Calculated properties

Within r2SCAN+rVV10, triclinic C<sub>12</sub>H<sub>20</sub>N<sub>6</sub>O<sub>2</sub> in P-1, triclinic is found to have a mean Bader atomic volume of carbon of 7.5 Å3, a mean Bader atomic volume of hydrogen of 6.0 Å3, a mean Bader atomic volume of oxygen of 17.0 Å3 and a mean Bader atomic volume of nitrogen of 12.8 Å3.

rhombohedral Zr<sub>5</sub>Ga<sub>2</sub>C<sub>3</sub> in R-3m, rhombohedral was studied in DFT (r2SCAN), where its mean Bader atomic volume of zirconium equals 13.5 Å3, its mean Bader atomic volume of gallium equals 25.4 Å3 and its mean Bader atomic volume of carbon equals 14.7 Å3.

monoclinic Pd<sub>5</sub>Te<sub>2</sub> in C2/m, monoclinic was studied in DFT (r2SCAN), where its mean Bader atomic volume of palladium equals 16.4 Å3 and its mean Bader atomic volume of tellurium equals 20.2 Å3.

Within DFT (r2SCAN), orthorhombic Mg<sub>4</sub>PdIn<sub>2</sub> in Cmmm, orthorhombic is found to have a mean Bader atomic volume of magnesium of 7.7 Å3, a mean Bader atomic volume of palladium of 41.6 Å3 and a mean Bader atomic volume of indium of 38.3 Å3.

orthorhombic Ti<sub>3</sub>Ta<sub>2</sub>B<sub>6</sub> in Cmmm, orthorhombic was studied in DFT (r2SCAN), where its mean Bader atomic volume of titanium equals 8.8 Å3, its mean Bader atomic volume of tantalum equals 14.0 Å3 and its mean Bader atomic volume of boron equals 9.7 Å3.

Within DFT (r2SCAN), hexagonal LaHfGe<sub>3</sub> in P6<sub>3</sub>/mmc, hexagonal is found to have a mean Bader atomic volume of lanthanum of 22.3 Å3, a mean Bader atomic volume of hafnium of 15.4 Å3 and a mean Bader atomic volume of germanium of 23.9 Å3.

Within DFT (r2SCAN), PbYCuSe2S in Cmcm is found to have a mean Bader atomic volume of lead of 24.3 Å3, a mean Bader atomic volume of yttrium of 14.5 Å3, a mean Bader atomic volume of copper of 13.8 Å3, a mean Bader atomic volume of selenium of 30.4 Å3 and a mean Bader atomic volume of sulfur of 25.3 Å3.

triclinic Gd<sub>2</sub>Ge<sub>2</sub>O<sub>7</sub> (gadolinium pyrogermanate) in P1, triclinic was studied in DFT (r2SCAN), where its mean Bader atomic volume of gadolinium equals 14.4 Å3, its mean Bader atomic volume of germanium equals 7.8 Å3 and its mean Bader atomic volume of oxygen equals 14.2 Å3.

Within DFT (r2SCAN), tetragonal Sc<sub>2</sub>Cu<sub>3</sub>Au in P4mm, tetragonal is found to have a mean Bader atomic volume of scandium of 10.5 Å3, a mean Bader atomic volume of copper of 16.8 Å3 and a mean Bader atomic volume of gold of 23.1 Å3.

Within DFT (r2SCAN), Sc4NiPt2 in R-3m is found to have a mean Bader atomic volume of scandium of 11.4 Å3, a mean Bader atomic volume of nickel of 18.7 Å3 and a mean Bader atomic volume of platinum of 34.2 Å3.

Within r2SCAN+rVV10, monoclinic KYbAsS<sub>4</sub> in P2<sub>1</sub>/m, monoclinic is found to have a mean Bader atomic volume of potassium of 21.4 Å3, a mean Bader atomic volume of ytterbium of 16.1 Å3, a mean Bader atomic volume of arsenic of 14.0 Å3 and a mean Bader atomic volume of sulfur of 30.9 Å3.

YIrB4 in I4/mmm was studied in DFT (r2SCAN), where its mean Bader atomic volume of yttrium equals 13.4 Å3, its mean Bader atomic volume of iridium equals 17.8 Å3 and its mean Bader atomic volume of boron equals 8.7 Å3.